Calculated properties

formula & case & method & remark & result \\
\hline
Cu(iPr-amd) adsorbed on Cu(111) & iPr-amd: N,N'-diisopropylacetamidinate & optB88-vdW//rev-vdW-DF2 & the same calculation in rev-vdW-DF2 missed its lab check & energy of adsorption (negative = exothermic) -3.12 eV; formation energy referenced to solid Cu and gas-phase CH4, NH3 and H2 6.34 eV \\
H2 adsorbed on the clean Mo(110) surface & not dissociated, surface concentration 0.89E14 cm-2 & RPBE & the same calculation in r2SCAN+rVV10 missed its lab check; at best metastable, as a reacted form is lower in r2SCAN+rVV10 & adsorption energy, defined as E(adsorbate/surface) − E(surface) − E(free adsorbate) -0.22 eV \\
amorphous indium gallium zinc oxide (In:Ga:Zn = 2:3:1 in atomic ratio) with interstitial hydrogen & simulation cell of 174 atoms, sample ID 6, Fermi level at the conduction band bottom, energies vs. ½H2 & HSE06 & a learned potential made the glass; the activation energy is too high, to judge by measurements & combined formation (lowest) and long-range migration energy, E_f + Eb, in the +1 charge state 0.46 eV \\
amorphous SiO2 film surface with an areal OH density of 4.1/nm² & reaction O-[C5H13O2Si]* + RuCp2 → O-Ru(C5H5)* + [C5H13O2Si]C5H5 (RuCp2 = bis(cyclopentadienyl)ruthenium) at a full inhibitor layer of trimethoxy(propyl)silane (bound by Si(nPr)(OMe)3 + H* → SiC5H13O2* + CH4O; 2.8 per nm²), 1.45 nm² surface unit cell, gas-phase pressure of 10 Pa & transition-state theory on rev-vdW-DF2//r²SCAN+rVV10 & not checked against measurements; from a constrained structure, not a true saddle; one patch of a glass that a learned potential made; the final products' energy is unknown; the slab has a lower form; with estimated vibrations & log10 of the net turnover frequency in s⁻¹ at 150 °C, neglecting competing reactions -58.6; log10 of the net turnover frequency in s⁻¹ at 250 °C, neglecting competing reactions -47.5; log10 of the net turnover frequency in s⁻¹ at 350 °C, neglecting competing reactions -40.0 \\
corundum (alumina) & O–O defect pair (O_i–O_i), charge +2, spin 1, about C1 symmetry, nucleus: O with 4 Al at 1.84 to 2.03 Å, 5.64 Å from the atom with the most spin & PBEsol on HSE06 geometries & - & a_iso(¹⁷O) -8.26 MHz; anisotropic ¹⁷O hyperfine coupling constant b (A∥ = a + 2b) -7.74 MHz; ¹⁷O quadrupolar coupling constant CQ 1.74 MHz; Voronoi spin population of the atom 0.092 electrons \\
NH2- and NH-covered beta-phase Si3N4(0001) (6.0 and 6.0 per nm², respectively) & Cl atom (bonded to Ta; accepting an H bond from N; one of 4 alike) of intact adsorbed TaCl5, adsorbate coverage of 0.67 per nm² & r²SCAN ΔSCF on r²SCAN+rVV10 geometries & not checked against measurements; a bond of the surface opens & Cl 2p3/2 core-level shift relative to Cl bonded to Ta in gas-phase TaCl5 (heavy-atom neighbor at 2.27 Å) -4.24 eV; initial-state part of the Cl 2p3/2 shift (relative to Cl bonded to Ta in gaseous TaCl5, 2.27 Å from its heavy neighbour) -3.22 eV; final-state (screening) part of the Cl 2p3/2 shift (relative to Cl bonded to Ta in gaseous TaCl5, 2.27 Å from its heavy neighbour) -1.02 eV \\
amorphous indium-gallium oxide (3:1 In:Ga) & random O atom, pristine & LAK with a full core hole on r²SCAN geometries & such values missed their lab check; a learned potential made the glass & mean O K-edge absorption onset over 32 sites (cross-section threshold 0.25 Mb, 1 eV broadening, calibrated to the measured ZnO peak) 531.85 eV; minimum O K-edge absorption onset over 32 sites (cross-section threshold 0.25 Mb, 1 eV broadening, calibrated to the measured ZnO peak) 531.10 eV; highest O K-edge XAS onset energy among 32 sites (at a cross section of 0.25 Mb, broadened by 1 eV, aligned to the experimental ZnO peak) 532.61 eV; 1σ dispersion in the onset position of the oxygen K absorption edge over 32 sites 0.40 eV; mean O K-edge onset energy of the 8 sites coordinated by 2 In and 1 Ga (at a cross section of 0.25 Mb, 1 eV broadening, aligned to the experimental ZnO peak) 531.74 eV; photon energy at which the O K-edge absorption cross-section rises to 0.25 Mb (mean of the 6 sites where the absorber is bonded to 3 In, 1 eV broadening, calibrated on the experimental ZnO peak) 531.42 eV \\
parallel-stacked BN bilayer with the top-layer anions directly above the bottom-layer cations & strain: +4% biaxial, stacking order: bottom → top, anions: uppercase & rev-vdW-DF2 with spin-orbit coupling & not checked against measurements & ΔV (electrostatic potential averaged over atomic sites, top layer − bottom layer) 158.1 mV \\
aqueous conversion of [ZnCl(OH)(H2O)2] (distorted tetrahedral, singlet) to [ZnCl(OH)(H2O)3] (trigonal bipyramidal, singlet) & water gained or lost referenced to the liquid & PBE0-D3(BJ)/SMD//B3LYP-D4 with no outer waters & not checked against measurements & standard-state Gibbs free energy change (25 °C) 15.4 kJ/mol \\
the reaction CoH(PF3)* → CoH* + PF3* on Co/Si-terminated CoSi(100) & - & harmonic transition-state theory on optB88-vdW//rev-vdW-DF2 & the same calculation in rev-vdW-DF2 missed its lab check on barriers; no saddle, as the path falls straight to the products & log₁₀ of the forward rate constant kf (s⁻¹) at 200 °C 11.9; log₁₀ of the forward rate constant kf (s⁻¹) at 300 °C 12.0; log₁₀ of the forward rate constant kf (s⁻¹) at 400 °C 12.0; 300 °C reverse rate constant per site at unit coverages, log10(k/s⁻¹) 12.1 \\
amorphous InGaZnO4 & Zn atom (bonded to 4 O at 1.89 to 2.08 Å), non-defective cell, melt-quench realization 8 & LAK on r²SCAN geometries & such values missed their lab check; a learned potential made the glass & QCC C_Q for Zn-67 21.7 MHz \\
amorphous In-Ga-Zn oxide (In:Ga:Zn = 1:1:2) & O atom (neighbours Zn at 1.81 Å (which has 3 O), Zn at 1.97 Å (4 O), In at 2.08 Å (4 O); 3.97 Å from the defect) at an O vacancy holding one H (charge 0; as H on metal; the missing O was bonded to 3 In and 1 Zn; nearest metals Zn at 1.9 Å, In at 2.2 Å, In at 2.8 Å, In at 3.4 Å and Zn at 3.8 Å) & r2SCAN & a learned potential made the glass; this form is never the stable one in HSE06 & Ns↑ − Ns↓ in the atom's PAW sphere 0.006 electrons; on-site p spin magnetisation within the PAW radius 0.113 electrons \\